Computed values

According to DFT-r2SCAN, V10NiPt [P-1, triclinic] has an average nearest-neighbor distance around Ni (CN = 14) of 2.746 Å.
According to DFT-r2SCAN, Mg3Hf3NiPd5 [Cmm2, orthorhombic] has an average nearest-neighbor distance around Ni (CN = 14) of 2.988 Å.